Calculated properties

Au3Ag (space group Pmm2), at 4.5 GPa | HSE06 hybrid DFT | density of states within about 0.2 eV of the Fermi energy 0.262 states/eV per atom | average vF 13.33 10⁵ m/s
trigonal Sn2TiO6 (space group P-31m, #162), in the ZrSn2O6 lattice | vdW-DF3-opt1 | lowest optical phonon frequency at Γ (imaginary shown as negative) 81.13 cm⁻¹